DFT results

BiCl3, two-dimensional (2D) nanosheet, +2.4% biaxial strain in its plane | DFT (PBE) | CBM depth below vacuum 4.13 eV
Cl3Sc, two-dimensional (2D) nanosheet, on the lattice of FeCl3 | DFT (LDA) | CBM depth below vacuum 4.67 eV
Cl2FeGaO2, two-dimensional (2D) nanosheet | DFT (LDA) (remark: doubtful) | CBM depth below vacuum 6.25 eV
Cl6NaNb, two-dimensional (2D) nanosheet, +3% biaxial strain in its plane | HSE06@PBE | CBM depth below vacuum 4.67 eV
MgCl2, sheet | DFT (PBE) | CBM depth below vacuum 2.31 eV
BiSbSe3, two-dimensional (2D) nanosheet, +0.75% biaxial strain in its plane | r2SCAN+D4 (remark: doubtful) | CBM depth below vacuum 5.09 eV
Hf4S10Zr, two-dimensional (2D) nanosheet | LAK | CBM depth below vacuum 5.06 eV
In2SSe, two-dimensional (2D) nanosheet, +1.2% biaxial strain in its plane | DFT (PBEsol) (remark: doubtful) | CBM depth below vacuum 4.66 eV
S8Sn2TiZr, two-dimensional (2D) nanosheet, +1.5% biaxial strain in its plane | DFT (PBE) | CBM depth below vacuum 6.10 eV
S3Sb2, two-dimensional (2D) nanosheet, +2% uniaxial strain in its plane, at right angles to a shortest lattice vector, other dimensions held | DFT (r2SCAN) | CBM depth below vacuum 4.06 eV
FIPb, two-dimensional (2D) nanosheet, +1.5% biaxial strain in its plane | hybrid DFT (HSE06) | CBM depth below vacuum 4.08 eV
Ga2SeTe, two-dimensional (2D) nanosheet, +4.5% uniaxial strain along a shortest lattice vector | DFT (LDA) (remark: doubtful) | CBM depth below vacuum 4.57 eV